Calculated properties

* C28H38Cl2Cu2N2P2PtS2 (space group P-1): r²SCAN+rVV10 mean Bader basin volume (N) 22.5 Å³, mean Bader basin volume (H) 6.6 Å³, mean Bader basin volume (Pt) 24.9 Å³, mean Bader basin volume (Cu) 15.2 Å³, mean Bader basin volume (C) 11.5 Å³, mean Bader basin volume (P) 9.5 Å³
* Ga6Cr4Se15 (space group Cm): DFT (r2SCAN) mean Bader basin volume (Ga) 14.4 Å³, mean Bader basin volume (Cr) 11.2 Å³, mean Bader basin volume (Se) 30.6 Å³
* Mg10Ag3Au3 (space group P-62m): DFT (r2SCAN) mean Bader basin volume (Mg) 7.3 Å³, mean Bader basin volume (Ag) 37.7 Å³, mean Bader basin volume (Au) 41.2 Å³
* InICl2 (space group P-1): r²SCAN+rVV10 mean Bader basin volume (In) 14.9 Å³, mean Bader basin volume (I) 45.7 Å³, mean Bader basin volume (Cl) 31.8 Å³
* Ni2Rh2AsP (space group P4mm): DFT (r2SCAN) mean Bader basin volume (Ni) 9.7 Å³, mean Bader basin volume (Rh) 14.7 Å³, mean Bader basin volume (As) 13.7 Å³, mean Bader basin volume (P) 12.2 Å³
* Y3CBi (space group Cmcm): DFT (r2SCAN) mean Bader basin volume (Y) 18.6 Å³, mean Bader basin volume (C) 22.0 Å³, mean Bader basin volume (Bi) 43.8 Å³
* PtIBr3 (space group Cc): r²SCAN+rVV10 mean Bader basin volume (Pt) 16.7 Å³, mean Bader basin volume (I) 40.0 Å³, mean Bader basin volume (Br) 30.6 Å³
* Mn2VO4(OH) (space group Pnma): r²SCAN+U mean Bader basin volume (Mn) 10.2 Å³, mean Bader basin volume (V) 7.6 Å³, mean Bader basin volume (O) 14.8 Å³, mean Bader basin volume (H) 1.9 Å³
* Sc2AgGa9 (space group P4/mmm): DFT (r2SCAN) mean Bader basin volume (Sc) 11.4 Å³, mean Bader basin volume (Ag) 17.9 Å³, mean Bader basin volume (Ga) 18.3 Å³
* La2YRh2 (space group P4/mbm): DFT (r2SCAN) mean Bader basin volume (La) 23.2 Å³, mean Bader basin volume (Y) 22.2 Å³, mean Bader basin volume (Rh) 28.6 Å³
* C6H10HgO2 (space group P21/c): r²SCAN+rVV10 mean Bader basin volume (Hg) 24.8 Å³, mean Bader basin volume (H) 6.6 Å³, mean Bader basin volume (C) 9.1 Å³, mean Bader basin volume (O) 16.8 Å³
* Pd2GeSi (space group P21/m): DFT (r2SCAN) mean Bader basin volume (Pd) 17.0 Å³, mean Bader basin volume (Ge) 15.2 Å³, mean Bader basin volume (Si) 12.7 Å³
* LaYAu2Ga2 (space group P-3m1): DFT (r2SCAN) mean Bader basin volume (La) 23.1 Å³, mean Bader basin volume (Y) 14.8 Å³, mean Bader basin volume (Au) 28.4 Å³, mean Bader basin volume (Ga) 19.6 Å³
* Cs4TlSbCl12 (space group I41/amd): r²SCAN+rVV10 mean Bader basin volume (Cs) 35.9 Å³, mean Bader basin volume (Tl) 17.3 Å³, mean Bader basin volume (Sb) 12.2 Å³, mean Bader basin volume (Cl) 31.1 Å³
* Ag2SeF6 (space group C2/m): DFT (r2SCAN) mean Bader basin volume (Ag) 19.0 Å³, mean Bader basin volume (Se) 9.6 Å³, mean Bader basin volume (F) 13.9 Å³
* NiPd3Te2 (space group Ibam): DFT (r2SCAN) mean Bader basin volume (Ni) 10.9 Å³, mean Bader basin volume (Pd) 17.4 Å³, mean Bader basin volume (Te) 22.5 Å³
* Ca2IrC (space group P4/mmm): DFT (r2SCAN) mean Bader basin volume (Ca) 20.1 Å³, mean Bader basin volume (Ir) 44.5 Å³, mean Bader basin volume (C) 14.7 Å³
* NbVGaC (space group P-3m1): DFT (r2SCAN) mean Bader basin volume (Nb) 13.4 Å³, mean Bader basin volume (V) 9.7 Å³, mean Bader basin volume (Ga) 18.7 Å³, mean Bader basin volume (C) 10.9 Å³
* Sr2Cu9Al (space group Cmmm): DFT (r2SCAN) mean Bader basin volume (Sr) 17.5 Å³, mean Bader basin volume (Cu) 16.1 Å³, mean Bader basin volume (Al) 12.1 Å³
* Cs3K(TeO3)2 (space group P-3m1): r²SCAN+rVV10 mean Bader basin volume (Cs) 35.6 Å³, mean Bader basin volume (K) 18.7 Å³, mean Bader basin volume (Te) 26.4 Å³, mean Bader basin volume (O) 18.3 Å³
* Ra2Au (space group Pnnm): DFT (r2SCAN) mean Bader basin volume (Ra) 54.0 Å³, mean Bader basin volume (Au) 52.2 Å³
* C34H24N6O10Zn2 (space group P-1): r²SCAN+rVV10 mean Bader basin volume (N) 14.7 Å³, mean Bader basin volume (H) 5.4 Å³, mean Bader basin volume (Zn) 9.6 Å³, mean Bader basin volume (C) 9.3 Å³, mean Bader basin volume (O) 16.9 Å³
* Nb3Mn2Ga3 (space group Immm): DFT (r2SCAN) mean Bader basin volume (Nb) 16.3 Å³, mean Bader basin volume (Mn) 13.5 Å³, mean Bader basin volume (Ga) 16.8 Å³
* Cs3Ca2At2Br5 (space group I4/mmm): r²SCAN+rVV10 mean Bader basin volume (Cs) 40.8 Å³, mean Bader basin volume (Ca) 13.5 Å³, mean Bader basin volume (At) 66.0 Å³, mean Bader basin volume (Br) 40.7 Å³